DFT results

Q: What does DFT-r2SCAN give for a single oxygen vacancy near the interface between (100)-oriented orthorhombic Hf0.5Zr0.5O2 and the amorphous Al2O3 beneath it (2.8 Å into orthorhombic Hf0.5Zr0.5O2 from interface 2, site bonded to 2 Hf + 2 Zr) (remark: one site in one model; one charge is only metastable; the same calculation in HSE06 missed its lab check)?
A: The (-1/-2) charge transition level above the VBM of orthorhombic Hf0.5Zr0.5O2 is 4.62 eV.

Q: What does HISS give for an interfacial O-vacancy–NH complex at the orthorhombic Hf0.5Zr0.5O2(100)/amorphous SiO2 interface (located 0.3 Å inside the orthorhombic Hf0.5Zr0.5O2 layer from interface 1) (remark: one site in one model; a metastable level in HSE06; the passivant doesn't stay bonded at the defect; the defect moves or rebonds away from this site; includes a wider rearrangement of the stack; its depth differs with its charge; the same calculation in HSE06 missed its lab check)?
A: The (+4/+3) charge transition level above the VBM of orthorhombic Hf0.5Zr0.5O2 is 2.53 eV.